1. bcc indium metal: r2SCAN meta-GGA (remark: doubtful) density of electronic states g(E) within roughly 0.4 eV on either side of the Fermi level 0.483 states/eV per atom
2. Al2CS [R-3m, rhombohedral]: DFT (PBE) a-axis lattice constant 3.210 Å, cell parameter along the c axis 16.49 Å, density 3.320 g/cm^3, average nearest-neighbor distance 2.223 Å, shortest interatomic distance 2.122 Å